DFT results

We ran r2SCAN on inverse Heusler Fe<sub>2</sub>CoSi and found that its shear modulus is 111 GPa and its E is 285 GPa.
We ran r2SCAN on Mg3In2S6 (R3) and found that its shear modulus is 17 GPa and its E is 45 GPa.